Simulation summary

Formula, Space group, System, Method, Remark, Result
RuCoCuAl, F-43m, -, MACE-MPA-0 (machine-learned potential), without LO-TO splitting, maximum zone-center phonon frequency (no LO-TO splitting) 296 cm^-1
W2Nb2S3Se5, Pm, -, r²SCAN+D3(BJ), -, N(E) within ~0.4 eV of E_F 0.384 states/eV per atom
CrWO4, Cmmm, "(010) face, 13.4 Å film", r2SCAN, not the ground state, average nearest-neighbor distance 1.930 Å; slab thickness d between the centres of the outermost atoms 12.75 Å; shortest nearest-neighbor distance 1.901 Å
SnTiS3Se, Imm2, "(110) face, 5.0 Å film", r2SCAN, -, calculated energy band gap 0.0 eV
AlGaHgS3Se, P1, -, DSH, -, calculated widest gap in the density of states around E_F 3.075 eV; calculated energy gap between occupied and unoccupied states 3.075 eV
delafossite CuAlO2, R-3m, "Re substituting for Cu, 1 in 16", TASK, -, M_tot per cell 4 Bohr magnetons; maximum local spin moment 3.345 Bohr magnetons
Sn2SiGeO8, I-4m2, -, rigid-ion Morse (force field), -, V/N 11 Å³ per atom
MnSrTeO6, P312, "neutral O vacancy defect, 27-atom cell", r²SCAN+rVV10, -, M_tot per cell 9 Bohr magnetons; maximum local spin moment 2.706 Bohr magnetons
TlLiSSe, C2, "Te substituting for S, 1 in 10", r2SCAN, -, "a 8.367 Å; lattice parameter b 11.86 Å; c-axis lattice parameter 5.857 Å; doped-site bond distance d_avg, averaged over the 4 nearest neighbours 2.770 Å; per-atom volume change ΔV/V_0 1.831 %"
In3NiCa3Ge2, P-62m, -, SG4, -, N(E) within ~0.2 eV of E_F 0.283 states/eV per atom
Pt2Si, P-62m, "Ge substituting for Si (site 1 of 2), 16.7% Ge", PBEsol, -, "a 6.528 Å; c-axis lattice parameter 3.548 Å; doped-site bond distance d_avg, averaged over the 9 nearest neighbours 2.557 Å; per-atom volume change ΔV/V_0 1.268 %"
Ni2Rh3Hf3B, P-62m, "neutral Hf antisite on the Rh site, 27-atom cell", r2SCAN, -, N(E) within ~0.4 eV of E_F 0.403 states/eV per atom
V2Ti2ZrN5, I4/mmm, -, PBEsol, -, lowest optical phonon frequency at Γ (imaginary shown as negative) 118.8 cm^-1
ordered In0.2Ga0.8Sb, I-4, "(100) face, 4.9 Å film", HISS+SOC, -, ionization energy 4.8 eV
Ruddlesden-Popper Ba2SnO4, I4/mmm, "C substituting for O (next to 1 Sn), 12.5% C", HSE06, -, a 4.204 Å; c-axis lattice parameter 13.48 Å; ⟨d_NN⟩ at the dopant site 2.189 Å; per-atom volume change ΔV/V_0 4.179 %
MoNb4Ge3, I4/mcm, "(101) face, 9.0 Å film", HSE06, -, N(E) within ~0.2 eV of E_F 0.326 states/eV per atom
CoPtNi2, I4/mmm, -, PBEsol, -, bulk modulus B_0 240 GPa
Zn2Ba2PSbO, P1, -, B3LYP, -, calculated energy band gap 1.5 eV
Bi2O2ClBr, P4mm, "Hf substituting for Bi (site 2 of 2), 1 in 8", LAK, doubtful: it includes the strain energy of another functional's geometry, substitution energy -3.3 eV
Mg2GeO4, Pbam, "(010) surface, 13.5 Å film", HSE06, -, surface formation energy 1.3 J m⁻²
Co6BSnPb, F-43m, -, LDA, -, net magnetization 0.3 μB per atom
GeSi2, P21/m, -, r²SCAN+rVV10, -, calculated energy band gap 0.6 eV
RhGaSe3, P21/m, "sheet, 1 layer", rVV10, "doubtful: differences from other cells or methods may come from unequal k-meshes, smearings or other settings", cleavage energy E_cl 0.4 J m⁻²
aluminium nitride (AlN), P42/mnm, "(110) face, 9.4 Å film", AM05, doubtful: it includes the strain energy of another functional's geometry, surface formation energy 2.7 J m⁻²